{"compound": "reaction MoO2(acac)2* → MoO2(CH3C(O)CC(CH3)O)(acac)* + H* on Mo(110) precovered with 24.0 B per nm²", "system": "1.75 nm² cell, acac: acetylacetonate", "method": "r2SCAN+rVV10//rev-vdW-DF2", "remark": "the same calculation in rev-vdW-DF2 missed its lab check on clean surfaces' barriers; the barrier may be too high, as the path starts above the reactants' lowest state; the search may have missed a lower arrangement of the layer", "energy of the transition state relative to the gas-phase reactant [eV]": -1.22}